ZrW5Mo6 (No. 71) / r2SCAN / states at the Fermi level per eV per atom of its element (Zr 4d) 0.20 / states at the Fermi level per eV per atom of its element (W 5d) 0.25 / states at the Fermi level per eV per atom of its element (Mo 4d) 0.46
CuAgAu (No. 12) / r2SCAN / states at the Fermi level per eV per atom of its element (Cu 3d) 0.089 / states at the Fermi level per eV per atom of its element (Ag 4d) 0.040 / states at the Fermi level per eV per atom of its element (Au 5d) 0.073